DFT results

With r2SCAN+rVV10, we obtain for a surface Co atom (bonded to 9 Co, and to Hf of the adsorbate; 0.1 Å below the adsorbate-free surface's top heavy atom; one of 2 alike) beside intact adsorbed HfF4 on pristine Co(0001) (surface coverage 1.19 nm⁻²) a min. Co-Co bond distance of 2.35 Å, a length of the longest cobalt–cobalt bond of 2.49 Å and an interatomic distance of the Co-Hf bond (substrate to adsorbate) of 2.93 Å.